First-principles data

Crystal & Space group & Case & Theory & Mean Hubbard parameter U from linear-response calculations [eV] & Average intersite interaction V with the ligands from linear-response theory [eV] & d-orbital contribution to the valence band maximum from PBEsol+U+V [%] \\
\hline
post-spinel CaV₂O₄ & - & element: V & PBEsol+U+V & 5.97 & 1.10 & 48 \\
monoclinic Ba2 O13 Ti6 & #12 & element: Ti & PBEsol+U+V & 5.93 & 1.24 & 72 \\
trigonal O9 Sc2 V4 & #165 & element: V & PBEsol+U+V & 6.01 & 1.10 & 50 \\
triclinic Fe7 O18 Ti5 & #1 & element: Fe & PBEsol+U+V & 6.99 & 0.95 & 26 \\